- CdSiF6 (No. 225): SCAN+rVV10 me* 0.56 mₑ
- La2Rh (No. 164): N12 average DOS within approximately ±0.2 eV of the Fermi level 1.295 states/eV per atom, mean magnitude of the group velocity on the Fermi surface 2.870 10⁵ m/s, free-carrier plasma energy averaged over all directions 3.640 eV, ħω_p,ab 3.726 eV, unscreened plasma frequency along c 3.460 eV, directionally averaged resistivity–mean free path product 13.55 10⁻¹⁶ Ω m²
- LaCu2HgSi (No. 107): r2SCAN meta-GGA (remark: without LO-TO splitting) highest-frequency Γ mode without LO–TO splitting 311 cm⁻¹
- Y2Sc2Sn2N (No. 139): HISS calculated band-gap energy 0.00 eV
- AgHg2InSe3S (Cm): MS0 calculated band-gap energy 0.00 eV
- ordered In0.6Al0.4As (No. 160), +4.5% uniaxial strain along [0001]: DFT (PBEsol) energy difference ΔE with respect to the unstrained lattice 16.25 meV atom⁻¹, uniaxial stress (tension positive) 4.458 GPa
- MoSTe (No. 160): HSE06+D3(BJ) calculated band-gap energy 0.93 eV
- SrAgI5Br (No. 1): PET-OMAD-S (machine-learned potential) K0 9 GPa